First-principles data

Ga$_2$Y$_2$Ge (C2/m) was studied in r²SCAN, where its lightness in the CIE L*a*b* color space equals 75, its a* value equals 0.00, its color parameter b* equals 1 and its C*$_{ab}$ equals 1.

Within r²SCAN, Sr$_{2}$CaYS$_{4}$ (P2/m) is found to have a lightness in the CIE L*a*b* color space of 29, an a* value of -3, a color parameter b* of -16 and a C*$_{ab}$ of 16.

ordered Ba$_{0.5}$Sr$_{0.5}$AuSb (P-3m1) was studied in r2SCAN+rVV10, where its lightness in the CIE L*a*b* color space equals 76, its a* value equals -5, its color parameter b* equals 3 and its C*$_{ab}$ equals 6.

Within r²SCAN, Ag$_2$Sr$_3$Ge$_3$ (Cmcm) is found to have a lightness in the CIE L*a*b* color space of 73, an a* value of -3, a color parameter b* of 3 and a C*$_{ab}$ of 4.

Within r2SCAN+rVV10, ordered SnSb$_{0.5}$As$_{0.5}$ (R3m) is found to have a lightness in the CIE L*a*b* color space of 88, an a* value of 1, a color parameter b* of -1 and a C*$_{ab}$ of 2.

Within r²SCAN, Cu$_4$Rh$_2$La$_3$ (C2/m) is found to have a lightness in the CIE L*a*b* color space of 80, an a* value of -1, a color parameter b* of 2 and a C*$_{ab}$ of 3.

AlRuY$_2$C (P4/mmm) was studied in r²SCAN, where its lightness in the CIE L*a*b* color space equals 76, its a* value equals 1, its color parameter b* equals -6 and its C*$_{ab}$ equals 6.

Within r²SCAN, In$_2$Au$_3$Sb (Cmcm) is found to have a lightness in the CIE L*a*b* color space of 90, an a* value of -1, a color parameter b* of 3 and a C*$_{ab}$ of 3.